First-principles data

scission of the Si-N bond of Si(OH)<sub>3</sub>-NH<sub>2</sub> (a Si3N4 model cluster) by HF<sub>2</sub>⁻ in aqueous solution, 2 further explicit waters, etchant at 1 mol/L, associative path / ωB97M-V/SMD//B3LYP-D4 (remark: this method missed its lab check; ωB97M-V's Si-N barriers are far below those from measured etch rates) / overall free-energy barrier ΔG‡ (25 °C, largest climb from the reactants or any earlier minimum) 39.4 kJ/mol / base-10 logarithm of the per-bond Eyring rate in s⁻¹ at 25 °C and an etchant concentration of 1 mol L⁻¹ 5.9 / common logarithm of the per-bond second-order rate constant k<sub>2</sub> in L mol⁻¹ s⁻¹ (Eyring theory, 25 °C, infinite dilution) 5.9
the aqueous oxidation of the Si-H bond of SiH2(NH2)-H (a cluster model of hydrogen-rich nitride or polysilazane) by H2O2, 3 further explicit waters, etchant at 1 mol/L, multistep oxidation / DLPNO-CCSD(T)/CBS//B3LYP-D4 plus ωB97M-V/SMD solvation (remark: this method missed its lab check; probably overstates the barrier, as another protonated group would leave first) / overall free-energy barrier ΔG‡ (25 °C, largest climb from the reactants or any earlier minimum) 82.3 kJ/mol / base-10 logarithm of the per-bond Eyring rate in s⁻¹ at 25 °C and an etchant concentration of 1 mol L⁻¹ -1.6
reaction of HF(aq) with the silicon nitride model cage Si<sub>4</sub>(NH)<sub>6</sub> that breaks the Si–N bond of Si(OH)-NH at one corner (remaining corners terminated with H), 3 further explicit waters, etchant at 1 mol/L, an alternative to the lowest path found, associative path / ωB97M-V/C-PCM//B3LYP-D4 (remark: this method missed its lab check; ωB97M-V's Si-N barriers are far below those from measured etch rates) / overall free-energy barrier ΔG‡ (25 °C, largest climb from the reactants or any earlier minimum) 32.5 kJ/mol
breaking of the Ge-Si bond in a cluster model of SiGe, GeH<sub>2</sub>F-SiH<sub>3</sub>, on reaction with F⁻ in the aqueous phase, 3 further explicit waters, etchant at 1 mol/L, direct path with no adduct / ωB97M-V/C-PCM//B3LYP-D4 (remark: this method missed its lab check; ωB97M-V's barriers for Ge and SiGe are far above those from measured etch rates) / overall free-energy barrier ΔG‡ (25 °C, largest climb from the reactants or any earlier minimum) 134.1 kJ/mol / base-10 logarithm of the per-bond Eyring rate in s⁻¹ at 25 °C and an etchant concentration of 1 mol L⁻¹ -10.7
aqueous Ge–Ge hydrolysis of the germanium model cluster GeH<sub>2</sub>(GeH<sub>3</sub>)–GeH<sub>3</sub>, 6 further explicit waters, in pure water, an alternative to the lowest path found, direct path with no adduct / LC-ωPBE-D3(BJ)/SMD//B3LYP-D4 (remark: this method missed its lab check; ωB97M-V's barriers for Ge and SiGe are far above those from measured etch rates) / overall free-energy barrier ΔG‡ (25 °C, largest climb from the reactants or any earlier minimum) 176.3 kJ/mol
the aqueous cleavage of the Ge-N bond of GeF3-NH2 (a cluster model of the oxidised surface of a nitride of Ge) by HF2⁻, 3 further explicit waters, etchant at 1 mol/L, a second alternative to the lowest path found, associative path / ωB97M-V/C-PCM//B3LYP-D4 (remark: this method missed its lab check; rough, as a constrained structure stands in for a saddle) / overall free-energy barrier ΔG‡ (25 °C, largest climb from the reactants or any earlier minimum) 85.3 kJ/mol
Sc-O bond-breaking step in wet etching of Sc<sub>2</sub>O<sub>3</sub> (modeled by the Sc(OH)<sub>2</sub>(H<sub>2</sub>O)-OSc(OH)<sub>2</sub>(H<sub>2</sub>O) cluster) by liquid water, 3 further explicit waters, in pure water, hydrolysis / PBE0-D3(BJ)/SMD//B3LYP-D4 (remark: this method missed its lab check; the metal has fewer neighbors than in many solids, so may react far more easily than its film; the metal may hold too few waters; ωB97M-V's barriers on metals are below measured ones; forms with a further bridge, which can be much lower, were left out) / overall free-energy barrier ΔG‡ (25 °C, largest climb from the reactants or any earlier minimum) 28.2 kJ/mol / log10 of the Eyring rate constant per bond (s⁻¹) in pure water at 25 °C 7.8
oxidation of the Si–H bond in the silicon cluster model SiH(SiH<sub>3</sub>)(OH)–H by peracetic acid in water, 3 further explicit waters, etchant at 1 mol/L, multistep oxidation / PBE0-D3(BJ)/SMD//B3LYP-D4 (remark: this method missed its lab check) / overall free-energy barrier ΔG‡ (25 °C, largest climb from the reactants or any earlier minimum) 81.3 kJ/mol / base-10 logarithm of the per-bond Eyring rate in s⁻¹ at 25 °C and an etchant concentration of 1 mol L⁻¹ -1.5
breaking of the Zr-O bond in a cluster model of ZrO<sub>2</sub>, Zr(OH)<sub>3</sub>-OZr(OH)<sub>3</sub>, on reaction with F⁻ in the aqueous phase, no further explicit waters, etchant at 1 mol/L, an alternative to the lowest path found, a path on which the metal first binds the new group / ωB97M-V/SMD//B3LYP-D4 (remark: this method missed its lab check; the metal has fewer neighbors than in many solids, so may react far more easily than its film; the metal may hold too few waters; with so few waters the barrier may be far off; ωB97M-V's barriers on metals are below measured ones; forms with a further bridge, which can be much lower, were left out) / overall free-energy barrier ΔG‡ (25 °C, largest climb from the reactants or any earlier minimum) 98.8 kJ/mol
water attack facilitated by H<sub>3</sub>PO<sub>4</sub>(aq) on the SiN_x model cluster Si(NHSiH<sub>3</sub>)<sub>3</sub>-NH<sub>2</sub> with rupture of the Si–N bond, 3 further explicit waters, etchant at 1 mol/L, an alternative to the lowest path found, associative path / r²SCAN-D4/SMD//B3LYP-D4 (remark: this method missed its lab check; ωB97M-V's Si-N barriers are far below those from measured etch rates) / overall free-energy barrier ΔG‡ (25 °C, largest climb from the reactants or any earlier minimum) 40.6 kJ/mol
the aqueous oxidation of the Si-B bond of SiH2(OH)-BH3⁻ (a cluster model of boron-doped silicon) by ClO⁻, 3 further explicit waters, etchant at 1 mol/L, one-step oxidation / r²SCAN-D4/SMD//B3LYP-D4 (remark: this method missed its lab check; continuum solvation is poor at so high a charge; only the oxidant's O transfer was searched, and its Cl transfer may be much faster) / overall free-energy barrier ΔG‡ (25 °C, largest climb from the reactants or any earlier minimum) 53.0 kJ/mol / base-10 logarithm of the per-bond Eyring rate in s⁻¹ at 25 °C and an etchant concentration of 1 mol L⁻¹ 3.5
H3O⁺-assisted hydrolysis of NbO(OH)2–ONbO(OH)2 (a cluster mimicking Nb2O5) at the Nb–O bond in water, 3 further explicit waters, etchant at 1 mol/L, hydrolysis / PBE0-D3(BJ)/SMD//B3LYP-D4 (remark: this method missed its lab check; the metal has fewer neighbors than in many solids, so may react far more easily than its film; the metal may hold too few waters; ωB97M-V's barriers on metals are below measured ones; forms with a further bridge, which can be much lower, were left out) / overall free-energy barrier ΔG‡ (25 °C, largest climb from the reactants or any earlier minimum) 25.0 kJ/mol / base-10 logarithm of the per-bond Eyring rate in s⁻¹ at 25 °C and an etchant concentration of 1 mol L⁻¹ 8.4
the aqueous cleavage of the Hf-O bond of Hf(OH)3-OHf(OH)3 (a cluster model of HfO2) by H3PO4, 4 further explicit waters, etchant at 1 mol/L, a path on which the metal first binds the new group / ωB97M-V/SMD//B3LYP-D4 (remark: this method missed its lab check; the metal has fewer neighbors than in many solids, so may react far more easily than its film; the metal may hold too few waters; ωB97M-V's barriers on metals are below measured ones; forms with a further bridge, which can be much lower, were left out) / overall free-energy barrier ΔG‡ (25 °C, largest climb from the reactants or any earlier minimum) 51.4 kJ/mol / base-10 logarithm of the per-bond Eyring rate in s⁻¹ at 25 °C and an etchant concentration of 1 mol L⁻¹ 3.8
the aqueous cleavage of the Si-Sn bond of SiH2(OH)-SnH3 (a cluster model of SiGeSn) by F⁻, 3 further explicit waters, etchant at 1 mol/L, associative path / DLPNO-CCSD(T)/CBS//B3LYP-D4 plus ωB97M-V/SMD solvation (remark: this method missed its lab check; rough, as its top isn't a saddle) / overall free-energy barrier ΔG‡ (25 °C, largest climb from the reactants or any earlier minimum) 41.8 kJ/mol / base-10 logarithm of the per-bond Eyring rate in s⁻¹ at 25 °C and an etchant concentration of 1 mol L⁻¹ 5.5
reaction of SiH<sub>3</sub>–GeH<sub>3</sub> (model compound for SiGe) with HF and the H<sub>3</sub>O⁺ ion that cleaves the Si–Ge linkage in water, 3 further explicit waters, etchant at 1 mol/L, its parts already together, direct path with no adduct / DLPNO-CCSD(T)/CBS//B3LYP-D4 plus ωB97M-V/SMD solvation (remark: this method missed its lab check; ωB97M-V's barriers for Ge and SiGe are far above those from measured etch rates) / overall free-energy barrier ΔG‡ (25 °C, largest climb from the reactants or any earlier minimum) 127.3 kJ/mol / log10 of the Eyring rate constant per bond (s⁻¹) at 25 °C and 1 M preassociated etchant -9.5
aqueous cleavage of the Ge-Si bond of Ge(OH)2-Si on an edge of a ten-atom cage cut from silicon and capped with H, as on a (100) face, with Si elsewhere (a cluster model of SiGe) by HF, 3 further explicit waters, etchant at 1 mol/L, a second alternative to the lowest path found, direct path with no adduct / LC-ωPBE-D3(BJ)/SMD//B3LYP-D4 (remark: this method missed its lab check; ωB97M-V's barriers for Ge and SiGe are far above those from measured etch rates) / overall free-energy barrier ΔG‡ (25 °C, largest climb from the reactants or any earlier minimum) 150.2 kJ/mol